Relaxed structures from a DFT study of the gas-phase insertion W(CH3)6 + SiCl2 → W(SiCl2CH3)(CH3)5

They can include metastable forms and fragments. Learned potentials proposed many of the starting structures.

A free molecule (6 C, 2 Cl, 18 H, 1 Si and 1 W atoms, singlet), relaxed in ωB97X-D3(BJ):
28
pbc="F F F"
W 0.525 -0.049 -0.526
C -0.901 1.588 -0.285
H -1.228 1.66 -1.34
H -0.422 2.539 -0.014
H -1.813 1.469 0.309
C 1.483 1.59 -1.478
H 2.359 1.133 -1.977
H 1.855 2.298 -0.719
H 0.908 2.146 -2.231
C -1.42 -1.059 -0.545
H -1.786 -1.074 -1.584
H -1.213 -2.106 -0.258
H -2.245 -0.688 0.075
C 2.174 -0.792 0.525
H 2.986 -0.614 -0.209
H 2.483 -0.407 1.503
H 2.024 -1.883 0.601
C 0.675 -1.383 -2.165
H 0.356 -2.424 -2.021
H 1.755 -1.371 -2.411
H 0.133 -0.959 -3.027
C -2.062 0.205 2.51
H -2.468 1.191 2.252
H -2.775 -0.577 2.212
H -1.95 0.157 3.604
Si -0.362 -0.1 1.803
Cl 0.802 1.415 2.661
Cl 0.127 -1.907 2.735
